Formula; Symmetry; Method; Electronic DOS g(EF) [per eV per atom]
In3Te2; R-3m; r²SCAN+rVV10; 0.329
RuP; P2_1/c; r²SCAN; 0.28
Zr3Ag4Zn2; I4/mmm; r²SCAN; 0.759